| Compound | Space group | Case | Functional | ΔE_f [eV] |
|---|---|---|---|---|
| InAgTlLiSe4 | I-4 | V_{Ag}^{×} defect, Ag-rich | r2SCAN+rVV10 | 1.09 |
| NbSbO5 | Cc | V_{O}^{×} defect, O-rich | DFT (r2SCAN) | 2.86 |
| Ba11Sb4Te5 | Cc | neutral Te vacancy, Te-rich | r2SCAN+rVV10 | 4.40 |
| ZrPdO4 | Cmmm | V_{O}^{×} defect, O-rich | DFT (r2SCAN) | 2.06 |
| Zr4HfSc7Ba4AsS23 | P1 | V_{S}^{×} defect, S-rich | r2SCAN+rVV10 | 4.14 |
| MgCu6O8 | Fm-3m | V_{O}^{×} defect, O-rich | DFT (r2SCAN) | 2.09 |
| KV2Mo2O8(AsO4) | P-1 | neutral Mo vacancy, Mo-rich | r2SCAN+rVV10 | 4.08 |
| Nb5Sc2C5 | P-1 | V_{C}^{×} defect, C-rich | DFT (r2SCAN) | 1.98 |
| Hf8Ba7KN16 | R-3m | V_{N}^{×} defect, N-rich | DFT (r2SCAN) | -0.84 |
| BiBa2CsI2 | P-3m1 | V_{I}^{×} defect, I-rich | r2SCAN+rVV10 | 3.78 |
| Ho3N2 | P-3m1 | V_{N}^{×} defect, N-rich | r2SCAN+D4 | 5.10 |
| ZrSm2PbO7 | P2/c | V_{O}^{×} defect, O-rich | DFT (r2SCAN) | 2.20 |
| nickel(II) tellurite | P6322 | V_{O}^{×} defect, O-rich | r2SCAN+U | 3.28 |
| MoZr15O6N18 | R3 | V_{N}^{×} defect, N-rich | DFT (r2SCAN) | 2.60 |
| GaMo2B2 | I-4m2 | V_{Ga}^{×} defect, Ga-rich | DFT (r2SCAN) | 0.20 |
| HfPt3Ag2Se6 | Cm | V_{Ag}^{×} defect, Ag-rich | DFT (r2SCAN) | 0.87 |
| Ba2ZrNbO6 | P-6m2 | neutral Zr vacancy, Zr-rich | DFT (r2SCAN) | 3.29 |
| Th3Ni3Sb4 | I-43d | neutral Ni vacancy, Ni-rich | DFT (r2SCAN) | 0.72 |
| SnRh4Co4Mn4Sb3 | Cmmm | V_{Co}^{×} defect, Co-rich | DFT (r2SCAN) | 0.22 |
| CdP2H | C2/c | V_{Cd}^{×} defect, Cd-rich | DFT (r2SCAN) | 2.14 |
| Y3GeTe2 | Immm | V_{Te}^{×} defect, Te-rich | r2SCAN+rVV10 | 4.24 |
| Rh2CoTi | P4/mmm | V_{Ti}^{×} defect, Ti-rich | DFT (r2SCAN) | 4.40 |
| Zr2ZnN3 | R3m | V_{N}^{×} defect, N-rich | DFT (r2SCAN) | 2.39 |
| Cs2AgVTeS3 | Cc | neutral Ag vacancy, Ag-rich | r2SCAN+rVV10 | 1.23 |
| TiZr30CrO15N33 | P1 | V_{N}^{×} defect, N-rich | DFT (r2SCAN) | 0.32 |
| Hf2PdPtAlSb | R3m | neutral Pt vacancy, Pt-rich | DFT (r2SCAN) | 4.46 |
| Rb2Pd3S4 | Fmmm | neutral S vacancy, S-rich | DFT (r2SCAN) | 2.16 |
| cubic perovskite VSrO3 | - | Va_{O}^{×} defect, O-rich | DFT (r2SCAN) | 4.46 |
| Bi2Sr5Te2 | Cmcm | V_{Te}^{×} defect, Te-rich | r2SCAN+rVV10 | 4.38 |
| Bi2Ba4Se | I-42d | V_{Se}^{×} defect, Se-rich | r2SCAN+rVV10 | 4.91 |
| FeAl8(AsO4)9 | C2 | neutral O vacancy, O-rich | r2SCAN+U | 2.93 |
| Fe3Ba7KGeS16 | Pm | V_{S}^{×} defect, S-rich | r2SCAN+rVV10 | 0.45 |